Calculated properties

Within DD-r2SCAN, Si on Hf's site next to a vacancy of O in monoclinic HfO2 (space group P21/c) (on the O site with 3 Hf neighbours at a mean 2.08 Å, net spin 1 μB at charge +1 and 0 μB at charge 0, in a metastable form at charge 0) (remark: one charge is never the lowest (negative U); such values missed their lab check) is found to have an E_em^vert (e⁻ capture, initial q = +1) of 0.34 eV and a vertical optical ionization energy, electron to the conduction band, initial charge state 0 of 2.96 eV.

Within DD-r2SCAN, Pt incorporated on the Zr sublattice in monoclinic zirconia (net spin moment: 1 μB for charge -1, 0 μB for charge -2, metastable defect configuration for charge -2) (remark: one charge is never the lowest (negative U); the host also self-traps holes; such values missed their lab check) is found to have a vertical emission energy for recombination of a valence band hole with the defect in charge state -2 of 2.97 eV and an E_abs for hole photoemission to the valence band from q = -1 (vertical) of 5.42 eV.

Within r2SCAN, Zn on Ga's site next to a vacancy of Ga in wurtzite GaN (space group P63mc) (net spin 2 μB at charge 0 and 3 μB at charge -1, in a metastable form at charge 0) (remark: the same atoms are lower as another defect; may be a broken-symmetry spin state; the spin is unsure; such energies were too low in their lab check) is found to have an E_em^vert (e⁻ capture, initial q = 0) of 1.61 eV, a vertical optical ionization energy, electron to the conduction band, initial charge state -1 of 2.23 eV, a vertical emission energy for recombination of a valence band hole with the defect in charge state -1 of 0.13 eV and an E_abs for hole photoemission to the valence band from q = 0 (vertical) of 0.76 eV.

Within DD-r2SCAN, Sn on a lattice site next to Al on a lattice site in diamond cubic silicon (space group Fd-3m) (net spin moment: 1 μB for charge 0, 0 μB for charge -1) (remark: the pair isn't bound at some charges; such values missed their lab check) is found to have an E_em^vert (e⁻ capture, initial q = 0) of 0.81 eV and an E_abs for hole photoemission to the valence band from q = 0 (vertical) of 0.33 eV.

Within HISS, an O vacancy defect next to Mg incorporated on the Al sublattice in alpha-alumina (net spin moment: 0 μB for charge +1, 1 μB for charge 0) (remark: such values missed their lab check) is found to have an E_em^vert (e⁻ capture, initial q = +1) of 3.16 eV, a vertical optical ionization energy, electron to the conduction band, initial charge state 0 of 6.50 eV, a vertical emission energy for recombination of a valence band hole with the defect in charge state 0 of 2.95 eV and an E_abs for hole photoemission to the valence band from q = +1 (vertical) of 6.28 eV.

Within HISS, Be on Ga's site in β-Ga2O3 (space group C2/m) (on the Ga site with 4 O neighbours at a mean 1.84 Å, net spin 1 μB at charge 0 and 0 μB at charge -1) (remark: the host also self-traps holes; such values missed their lab check) is found to have a vertical emission energy for recombination of a valence band hole with the defect in charge state -1 of 0.16 eV and an E_abs for hole photoemission to the valence band from q = 0 (vertical) of 3.67 eV.

C incorporated on the O sublattice in magnesium oxide (space group Fm-3m) (net spin moment: 2 μB for charge 0, 1 μB for charge -1) was studied in DD-r2SCAN (remark: such values missed their lab check), where its E_em^vert (e⁻ capture, initial q = 0) equals 2.39 eV and its E_abs for hole photoemission to the valence band from q = 0 (vertical) equals 6.23 eV.

A C vacancy defect next to vanadium incorporated on the Si sublattice in 4H-silicon carbide (space group P63mc) (on the hexagonal site of C and the quasi-cubic site of Si, magnetic moment 1 μB at charge +2 and 2 μB at charge +1, metastable configuration at charge +1) was studied in DD-r2SCAN (remark: such values missed their lab check), where its E_em^vert (e⁻ capture, initial q = +2) equals 2.62 eV, its vertical optical ionization energy, electron to the conduction band, initial charge state +1 equals 3.39 eV, its vertical emission energy for recombination of a valence band hole with the defect in charge state +1 equals 0.11 eV and its E_abs for hole photoemission to the valence band from q = +2 (vertical) equals 0.88 eV.

Within r2SCAN, Zn on Ti's site in anatase TiO2 (space group I41/amd) (net spin 1 μB at charge +1 and 0 μB at charge 0) (remark: the same atoms are lower as another defect; such energies were too low in their lab check) is found to have an E_em^vert (e⁻ capture, initial q = +1) of 1.11 eV.

Within DD-r2SCAN, P on Ga's site in zinc-blende GaP (space group F-43m) (net spin 0 μB at charge +2 and 1 μB at charge +1) (remark: such values missed their lab check) is found to have an E_em^vert (e⁻ capture, initial q = +2) of 0.98 eV, a vertical optical ionization energy, electron to the conduction band, initial charge state +1 of 1.84 eV, a vertical emission energy for recombination of a valence band hole with the defect in charge state +1 of 0.51 eV and an E_abs for hole photoemission to the valence band from q = +2 (vertical) of 1.37 eV.

Within DD-r2SCAN, Pd incorporated on the In sublattice in bixbyite indium oxide (space group Ia-3) (In site with O coordination number 6 and average bond distance 2.18 Å, supercell moment 0 μB for charge +1, 1 μB for charge 0) (remark: the host also self-traps holes; such values missed their lab check) is found to have a vertical emission energy for recombination of a valence band hole with the defect in charge state 0 of 1.31 eV.

Within r2SCAN, an O vacancy defect next to Zr incorporated on the Si sublattice in quartz (silica) (space group P3221) (net spin moment: 0 μB for charge +2, 1 μB for charge +1, metastable defect configuration for charge +2) (remark: one charge is never the lowest (negative U); such energies were too low in their lab check) is found to have an E_em^vert (e⁻ capture, initial q = +2) of 2.70 eV and an E_abs for hole photoemission to the valence band from q = +2 (vertical) of 3.90 eV.